{"compound": "amorphous gallium zinc oxide with an atomic Ga:Zn ratio of 1:2", "system": "O atom (bonded to 1 Ga and 2 Zn at 1.82 to 1.98 Å), pristine, quenched model 2", "method": "r2SCAN with semicore states", "remark": "such values missed their lab check; a learned potential made the glass", "electric quadrupole coupling constant C_Q of the O-17 nucleus [MHz]": 4.61}
{"compound": "pristine W(110)", "system": "reaction HfCpCl3 → Hf(C5H5)Cl2* + Cl* (HfCpCl3 = trichloro(cyclopentadienyl)hafnium) at a full inhibitor layer of acetic acid (bound by AcOH → C2H3O2* + ½ H2; 7.4 per nm²), lateral cell area 1.48 nm², under 10 Pa of gas", "method": "transition-state theory on r2SCAN+rVV10", "remark": "not checked against measurements; the inhibitors move aside, over an unknown barrier; with estimated vibrations", "k_B T² d ln k/dT for the reaction from the adsorbed state at 250 °C [eV]": 2.51, "log10 of the prefactor of the reaction from the adsorbed state in s⁻¹ at 250 °C": 12.2, "log10(k/s⁻¹) from the adsorbed state at 250 °C": -12.0, "log10 of the reverse rate constant in s⁻¹ at 250 °C": 4.8, "log10 of forward reaction events per site per second at 250 °C, disregarding the reverse reaction": -21.1}